{"compound": "Zn2STe", "space_group": "I-42d", "method": "r²SCAN", "elastic stiffness coefficient c33 [GPa]": 87.22, "elastic stiffness coefficient c44 [GPa]": 41.88, "Poisson's ratio (Voigt–Reuss–Hill average)": 0.291, "longitudinal acoustic velocity (polycrystalline average) [km s⁻¹]": 4.480, "polycrystalline shear wave velocity [km s⁻¹]": 2.432, "Debye temperature derived from elastic moduli [K]": 281.2}
{"compound": "ZnAl2Te4", "space_group": "P-42m", "method": "LDA", "elastic stiffness coefficient c33 [GPa]": 62.20, "elastic stiffness coefficient c44 [GPa]": 30.70, "Poisson's ratio (Voigt–Reuss–Hill average)": 0.264, "longitudinal acoustic velocity (polycrystalline average) [km s⁻¹]": 3.755, "polycrystalline shear wave velocity [km s⁻¹]": 2.127, "Debye temperature derived from elastic moduli [K]": 229.6}
{"compound": "Ti5SSe9", "space_group": "P3m1", "system": "on the lattice of Hf5SSe9", "method": "r²SCAN+D3(BJ)", "elastic stiffness coefficient c33 [GPa]": 10.13, "elastic stiffness coefficient c44 [GPa]": 7.76, "Poisson's ratio (Voigt–Reuss–Hill average)": 0.094}
{"compound": "SrPdSb3", "space_group": "I4mm", "method": "GGA-PBEsol", "elastic stiffness coefficient c33 [GPa]": 89.19, "elastic stiffness coefficient c44 [GPa]": 12.78, "Poisson's ratio (Voigt–Reuss–Hill average)": 0.408, "longitudinal acoustic velocity (polycrystalline average) [km s⁻¹]": 3.441, "polycrystalline shear wave velocity [km s⁻¹]": 1.354, "Debye temperature derived from elastic moduli [K]": 153.2}
{"compound": "BaTeWO6", "space_group": "P3", "method": "r²SCAN", "elastic stiffness coefficient c33 [GPa]": 40.43, "elastic stiffness coefficient c44 [GPa]": 28.44, "Poisson's ratio (Voigt–Reuss–Hill average)": 0.336, "longitudinal acoustic velocity (polycrystalline average) [km s⁻¹]": 3.412, "polycrystalline shear wave velocity [km s⁻¹]": 1.697, "Debye temperature derived from elastic moduli [K]": 223.7}
{"compound": "Y3As2", "space_group": "R-3m", "method": "r²SCAN", "elastic stiffness coefficient c33 [GPa]": 113.9, "elastic stiffness coefficient c44 [GPa]": 15.97, "Poisson's ratio (Voigt–Reuss–Hill average)": 0.321, "longitudinal acoustic velocity (polycrystalline average) [km s⁻¹]": 4.327, "polycrystalline shear wave velocity [km s⁻¹]": 2.224, "Debye temperature derived from elastic moduli [K]": 244.1}
{"compound": "Ba6MgAg", "space_group": "I4/mmm", "method": "r²SCAN", "elastic stiffness coefficient c33 [GPa]": 18.91, "elastic stiffness coefficient c44 [GPa]": 7.40, "Poisson's ratio (Voigt–Reuss–Hill average)": 0.238, "longitudinal acoustic velocity (polycrystalline average) [km s⁻¹]": 2.348, "polycrystalline shear wave velocity [km s⁻¹]": 1.376, "Debye temperature derived from elastic moduli [K]": 121.9}
{"compound": "Ga2O6BrCl", "space_group": "R3m", "method": "HSE", "elastic stiffness coefficient c33 [GPa]": 10.08, "elastic stiffness coefficient c44 [GPa]": 5.91, "Poisson's ratio (Voigt–Reuss–Hill average)": 0.247, "longitudinal acoustic velocity (polycrystalline average) [km s⁻¹]": 2.575, "polycrystalline shear wave velocity [km s⁻¹]": 1.492, "Debye temperature derived from elastic moduli [K]": 186.8}
{"compound": "MoPd5", "space_group": "P-62m", "method": "r²SCAN", "elastic stiffness coefficient c33 [GPa]": 371.3, "elastic stiffness coefficient c44 [GPa]": 32.27, "Poisson's ratio (Voigt–Reuss–Hill average)": 0.380, "longitudinal acoustic velocity (polycrystalline average) [km s⁻¹]": 4.963, "polycrystalline shear wave velocity [km s⁻¹]": 2.181, "Debye temperature derived from elastic moduli [K]": 298.4}
{"compound": "Mn5Pt", "space_group": "P-62m", "system": "on the lattice of Mn5Ni", "method": "GGA-PBEsol", "elastic stiffness coefficient c33 [GPa]": 776.6, "elastic stiffness coefficient c44 [GPa]": 202.8, "Poisson's ratio (Voigt–Reuss–Hill average)": 0.303, "longitudinal acoustic velocity (polycrystalline average) [km s⁻¹]": 7.434, "polycrystalline shear wave velocity [km s⁻¹]": 3.953, "Debye temperature derived from elastic moduli [K]": 605.1}
{"compound": "Nb2Co3Cu", "space_group": "R-3m", "method": "HSE12", "elastic stiffness coefficient c33 [GPa]": 425.4, "elastic stiffness coefficient c44 [GPa]": 104.6, "Poisson's ratio (Voigt–Reuss–Hill average)": 0.268, "longitudinal acoustic velocity (polycrystalline average) [km s⁻¹]": 6.308, "polycrystalline shear wave velocity [km s⁻¹]": 3.550, "Debye temperature derived from elastic moduli [K]": 504.7}
{"compound": "RbBe4As3", "space_group": "P4/mmm", "method": "r²SCAN", "elastic stiffness coefficient c33 [GPa]": 77.06, "elastic stiffness coefficient c44 [GPa]": 28.90, "Poisson's ratio (Voigt–Reuss–Hill average)": 0.212, "longitudinal acoustic velocity (polycrystalline average) [km s⁻¹]": 4.939, "polycrystalline shear wave velocity [km s⁻¹]": 2.987, "Debye temperature derived from elastic moduli [K]": 374.4}